PBEsol (partly with r2SCAN force constants) + T-matrix and Boltzmann transport run on 3C-CSi (space group F-43m), substitutional Cu impurity at the Si site, charge -1, 2 unpaired electrons, no free-carrier scattering, 1e20 defects/cm³ (remark: the same calculation in r2SCAN missed its lab check on dopants that give free carriers; the defect's scattering is probably a little low; leaves out scattering by the defect's spin or reorientation; rough, as its electronic state depends on the k-points; sensitive to a small gap between the defect's levels) finished: mean phonon-defect scattering rate at 2 THz (force-constant perturbation only) = 64 ns⁻¹, mean phonon-defect scattering rate at 3 THz (force-constant perturbation only) = 1100 ns⁻¹, mean phonon-defect scattering rate at 4 THz (force-constant perturbation only) = 320 ns⁻¹, mean phonon-defect scattering rate at 6 THz (force-constant perturbation only) = 140 ns⁻¹, mean phonon-defect scattering rate at 8 THz (force-constant perturbation only) = 160 ns⁻¹, mean phonon-defect scattering rate at 12 THz (force-constant perturbation only) = 110 ns⁻¹